Computed values

* Si (elemental silicon), Cl interstitial adjacent to S at a substitutional site (Clᵢ–S_Si), charge 0, spin 1/2, about Cs symmetry, nucleus: S with 2 Si at 2.18 Å, part of the defect, 3.28 Å from the atom with the most spin: HSE (remark: the isotropic part lacks core polarization) smallest-magnitude principal component of A(³³S) 20.6 MHz, intermediate-magnitude principal value of the ³³S hyperfine tensor 20.6 MHz, ³³S principal hyperfine coupling constant of largest magnitude 23.4 MHz
* beta-Si3N4 (P63/m), S on N's site, charge -2, spin 1/2, on the N site with 3 Si at a mean 1.74 Å, about C1 symmetry, nucleus: S with 2 Si at 2.21 to 2.22 Å, part of the defect, 2.21 Å from the atom with the most spin: HSE (remark: this charge is never the stable one; the isotropic part lacks core polarization) smallest-magnitude principal component of A(³³S) -9.49 MHz, intermediate-magnitude principal value of the ³³S hyperfine tensor -10.9 MHz, ³³S principal hyperfine coupling constant of largest magnitude 32.9 MHz
* bixbyite indium sesquioxide, S substituting for O (S_O), charge +3, spin 1/2, about C1 symmetry, nucleus: S with 1 O at 1.59 Å and 3 In at 2.51 to 2.63 Å, part of the defect and with the most spin: HSE (remark: this charge is never the stable one; the isotropic part lacks core polarization) smallest-magnitude principal component of A(³³S) -27.2 MHz, intermediate-magnitude principal value of the ³³S hyperfine tensor -31.2 MHz, ³³S principal hyperfine coupling constant of largest magnitude 129 MHz